{"compound": "Cd1 Fr2 Se2", "space_group": "Ibam, #72", "system": "Cd-site Ga, sublattice concentration 1/6", "method": "DFT-PBEsol", "ΔE_sub [eV]": 0.82}